First-principles data

formula  space group  system  theory  remark  result
wurtzite zinc oxide  -  Pd_Zn  DD-RSH-CAM  -  spectral width of the emission at T = 300 K (h⁺ capture, initial q = 0) 0.59 eV
diamond (carbon)  -  Ru_i  DFT-HSE06  a lower state may be missing; not converged with the cell's size; this method missed its lab check on levels  emission FWHM at 300 K for electron capture in charge state +1 0.27 eV
2H-molybdenum disulfide  P63/mmc, No. 194  Cr_Mo  DFT-HSE06  this method missed its lab check on levels  spectral width of the emission at T = 300 K (h⁺ capture, initial q = -1) 0.21 eV
BN (boron nitride)  F-43m, No. 216  O_i  DFT-HSE06  a lower state may be missing; this method missed its lab check on levels  emission FWHM at 300 K for electron capture in charge state +1 0.72 eV